Simulation summary

monoclinic Sb4Te3Se3 (Cm, no. 8) / r²SCAN+D4 / sliding barrier ΔE_slide 1.96 meV/Å^2 / interlayer sliding barrier (at the harder gap if there are two) 1.96 meV/Å^2
monoclinic ScSbS3 (P21/m, no. 11) / r²SCAN+rVV10 / sliding barrier ΔE_slide 1.37 meV/Å^2 / interlayer sliding barrier (at the harder gap if there are two) 1.37 meV/Å^2